DFT results

When the (100) surface of Ge4Se3S (space group Pm) is calculated with DFT (r2SCAN), the surface energy is 0.19 J/m2.